Calculated properties

formula & case & method & remark & result \\
\hline
hydroxylated m-HfO2(001) (7.6 bridging OH/nm²) after adsorption of 7.6 HF/nm² & lateral cell area of 1.05 nm² & r2SCAN+rVV10 & a rebuilt layer, which a real surface needn't reach & Q_Bader (mean, before modification) of surface O that ends up bonded to 1 added H -1.31 e; average Bader charge on surface O atoms with 1 added H, after surface modification -1.27 e; initial mean bond distance to back-bonded Hf neighbours, intact bonds, for surface O that takes up 1 added H 2.050 Å; d_bb(O–Hf), mean over intact back bonds, after modification, surface O bonded to 1 added H 2.221 Å \\
a free-standing (110) film of 4 cation layers cut from rutile (P42/mnm) SnO2 & in-plane lattice relaxed, with areas as cut, bare & one-shot HSE06 on r2SCAN+rVV10 orbitals and geometries & not checked against measurements & surface energy γ (mean of both faces) 1.18 J m⁻²; energy relative to bulk rutile (P42/mnm) 394.1 meV per cation \\
Ir(111), with a quarter layer of O in fcc hollows (2×2) & Cl atom (in Cl2Si; bonded to Si, and to Ir of the surface) of reacted Si2Cl6 (split into Cl2Si (on Ir and O), Cl3OSi (with O from the slab, on Ir) and Cl (on Ir)), coverage 0.98 per nm² & PBEsol ΔSCF on r2SCAN+rVV10 geometries & not checked against measurements; other products may be lower & Cl 2p3/2 binding energy shift relative to Cl bonded to Si in gas-phase Si2Cl6 (work function of the adsorbate-free surface added) -1.81 eV \\
a-SiO2 (4.1 OH/nm²) & MoCl5 adsorbed on a full inhibitor layer of phenylphosphonic acid (bound by PhPO3H2 + OH* → PC6H6O3* + H2O; 3.4 per nm²), less one molecule per cell,, lateral cell area: 1.45 nm² & transition-state theory on rev-vdW-DF2//r2SCAN+rVV10 & not checked against measurements; one patch of a glass that a learned potential made; the slab has a lower form; with estimated vibrations & Arrhenius activation energy for molecular desorption (400 °C) 1.53 eV; 250 °C rate constant for desorption as the intact molecule, as log10(k/s⁻¹) 2.8; 400 °C rate constant for desorption as the intact molecule, as log10(k/s⁻¹) 6.1; 550 °C rate constant for desorption as the intact molecule, as log10(k/s⁻¹) 8.2 \\